Simulation summary

Cs2HgSb4S8 (P-1)
functional: r²SCAN+rVV10 shifted to the HSE06 gap
refractive index at long wavelengths: 2.48
electronic permittivity: 6.15
refractive index at 589 nm: 2.71
birefringence at long wavelengths: 0.164
birefringence at 589 nm: 0.226
onset of direct absorption at 1 per μm: 2.68 eV

Ca5NbN5 (Pbcm)
functional: r²SCAN shifted to the HSE06 gap
computed onset above band gap: 0.29 eV
onset of direct absorption at 10 per μm: 3.38 eV
direct absorption at 589 nm: 0.00 per μm
efficiency of an ideal solar cell 0.5 μm thick by direct absorption: 7.0 %

Lu5Si3O (I4/mcm)
functional: r²SCAN
nearest neighbours (Lu–O): 2.15 Å
nearest neighbours (Lu–Si): 2.87 Å

SrCaLaSbO6 (P-1)
functional: r²SCAN
elastic constant (C24): 6.6 GPa
elastic constant (C25): 16.8 GPa
elastic constant (C26): 6.1 GPa
elastic constant (C34): 8.0 GPa
elastic constant (C35): -14.4 GPa
elastic constant (C36): 1.3 GPa

C15H13AgN8O3 (P-1)
functional: r²SCAN+rVV10
energy above hull: 380 meV/atom
cohesive energy: 4.88 eV/atom
density: 1.86 g/cm³

CoRuSi (Pnma)
functional: r²SCAN
elastic constant (C44): 90.1 GPa
elastic constant (C55): 19.1 GPa
elastic constant (C66): 94.8 GPa

MgV(CO3)2 (R-3)
functional: r²SCAN+U
electron density of states mass: 6.5 m_e
effective density of conduction states at 300 K: 4.2e+20 per cm³
distance to the next conduction band of its spin: 0.06 eV
hole mass: 42 m_e
hole density of states mass: 20 m_e
effective density of valence states at 300 K: 2.2e+21 per cm³

Mo2IrPt (Pmmm)
functional: r²SCAN
permittivity at 633 nm (ε1): 0.54
permittivity at 633 nm (ε2): 41

Y4Ru2Pt (R-3m)
functional: r²SCAN
unscreened plasma energy of free electrons: 3.33 eV
least unscreened plasma energy over polarisations: 2.98 eV
lowest plasmon: 11.04 eV
plasmonic quality −ε1/ε2 at 633 nm: 0.38
sunlight absorbed by an opaque piece: 41 %
daylight through a 10 nm film: 30 %

Ca3Au2Al3 (Pnma)
functional: r²SCAN
plasma frequency: 2.54 eV
rms Fermi velocity: 3.07 ×10⁵ m/s
resistivity times mean free path: 25.8 ×10⁻¹⁶ Ω m²
lowest plasma frequency: 2.47 eV
highest plasma frequency: 2.61 eV
resistivity times mean free path along best axis: 23.6 ×10⁻¹⁶ Ω m²

WPt9In2 (P4/mmm)
functional: r²SCAN
states at the Fermi level per eV per atom of its element (W 5d): 1.18
states at the Fermi level per eV per atom of its element (Pt 5d): 0.36
states at the Fermi level per eV per atom of its element (In 5s): 0.016
states at the Fermi level per eV per atom of its element (In 5p): 0.095

ZrV6Ge6 (P6/mmm)
functional: r²SCAN
states at the Fermi level per eV per atom of its element (Zr 4d): 0.20
states at the Fermi level per eV per atom of its element (V 3d): 0.73
states at the Fermi level per eV per atom of its element (Ge 4s): 0.006
states at the Fermi level per eV per atom of its element (Ge 4p): 0.078